Simulation summary

Compound, Case, Functional, Remark, Passivation energy ΔE_pass w.r.t. molecular O2 at E_F − E_VBM = E_g/2 in Si0.75Ge0.25 (< 0 if exothermic) [eV], "Passivation reaction energy (negative if exothermic) from H2O, releasing H2 (Fermi level at mid-gap of Si0.75Ge0.25) [eV]"
Si dangling bond (backed by two O and one Si) with added O near the interface of SiO2 on Si0.75Ge0.25(110) strained to Si, 1.4 Å into the amorphous SiO2 from interface 1, HSE06, "one site in one model; the site was built around H, so may be tight; a lower structure may be missing; the passivant also bonds to other atoms; not checked against measurements", -4.89, -2.27